Computed values

Zn2AsI (I-42d); the RPA on a second structure type (on r²SCAN's orbitals); E_rel (α-NaFeO2 type, RPA) 238 meV/atom; absolute RPA energy difference from the α-NaFeO2-type structure 238 meV/atom
KGaTe2 (I-42d); the RPA on a second structure type (on r²SCAN's orbitals); E_rel (α-NaFeO2 type, RPA) 192 meV/atom; absolute RPA energy difference from the α-NaFeO2-type structure 192 meV/atom